First-principles data

We ran SevenNet-0+D3(BJ) (machine-learned potential) on Ba2 F2 Mg1 Se2 (P-4m2) and found that its lowest q = 0 optical phonon frequency ν_opt (minus sign if imaginary) is 68.63 cm-1.
When Cd4 Hg1 S6 Zn1 (P1) is calculated with Stillinger-Weber (force field), the lowest q = 0 optical phonon frequency ν_opt (minus sign if imaginary) is 83.51 cm-1.
When Lu1 O4 Y1 (Cm) is calculated with MACE-MPA-0 (machine-learned potential), the lowest q = 0 optical phonon frequency ν_opt (minus sign if imaginary) is 105.3 cm-1.
We ran GGA-PBEsol on Co1 Pd1 Ti6 (Pm-3) and found that its lowest q = 0 optical phonon frequency ν_opt (minus sign if imaginary) is 114.3 cm-1.
When Na1 S2 Sc1 (R-3m) (uniaxial strain ε = +1.5% along [11-20]) is calculated with GGA-PBEsol, the lowest q = 0 optical phonon frequency ν_opt (minus sign if imaginary) is 141.2 cm-1, the orientationally averaged electronic relative permittivity εr,∞ is 6.253 and the directionally averaged long-wavelength refractive index is 2.501.
We ran GGA-PBEsol on Rh3 W1 (Pm-3m) and found that its lowest q = 0 optical phonon frequency ν_opt (minus sign if imaginary) is 101.3 cm-1.
When SrSc2HfO6 (R-3) is calculated with MACE-MPA-0+D3(BJ) (machine-learned potential), the lowest q = 0 optical phonon frequency ν_opt (minus sign if imaginary) is 92.82 cm-1.
We ran MACE-MPA-0 (machine-learned potential) on Fe1 Ru6 Zn1 (P4/mmm) and found that its lowest q = 0 optical phonon frequency ν_opt (minus sign if imaginary) is 75.73 cm-1.